r2SCAN gives rhombohedral NaGdSe$_2$ (R$\bar{3}$m, #166) (-2.4% biaxial strain in the (0001) plane) a magnetic moment of 1.75 μB/atom.